Within r2SCAN meta-GGA, MgZrN₂ [P6₃/mmc] is found to have a volume of 11.4 Å³ per atom.
Within r2SCAN meta-GGA, YGa₃N₄ [Cm] is found to have a volume of 13.0 Å³ per atom.
CdInAsTe [R3m] was studied in r2SCAN+rVV10, where its volume equals 31.2 Å³ per atom.
Sc₂SiSe₄ [Fd-3m] was studied in r2SCAN+rVV10, where its volume equals 24.4 Å³ per atom.
Within r2SCAN meta-GGA, Ti₆In₂O [C2/m] is found to have a volume of 16.3 Å³ per atom.
Within r2SCAN meta-GGA, Ti19O30 [P1] is found to have a volume of 10.5 Å³ per atom.
Na3BiNi2O6 [C2/m] was studied in r2SCAN meta-GGA, where its volume equals 11.2 Å³ per atom.
Within r2SCAN meta-GGA, Ce₂MgSi₂ [P4/mbm] is found to have a volume of 24.0 Å³ per atom.